First-principles data

According to HSE, ordered Cs0.5Rb0.5LuO2 (No. 13) has a calculated minimum direct band gap of 4.38 eV, a ρ_calc of 7.68 g cm⁻³ and an energy relative to competing phases of 11 meV per atom. At the HSE level, Ba2ZnF6 (I4/mmm) shows a calculated minimum direct band gap of 8.15 eV, a ρ_calc of 5.44 g cm⁻³ and an energy relative to competing phases of 27 meV per atom. At the HSE level, CsRbBi2O4 (C2) shows a calculated minimum direct band gap of 3.26 eV. According to HSE, KBiTi2O6 (No. 38) has a calculated minimum direct band gap of 4.41 eV. When K0.5Bi0.5TiO3 (alloy, P4mm) is measured, the optical gap is 3.01 eV (ceramic, direct, UV-visible).